DFT results

BaWTeO5F2 (P21/c) by HSE06 => computed band-gap energy 4.5 eV